## Cr3W2 in C2/m
r²SCAN results
average distance between Cr and its 8 nearest neighbours: 2.582 Å

## Cr3Fe2Al6 in Immm
PBEsol results
average distance between Cr and its 8 nearest neighbours: 2.539 Å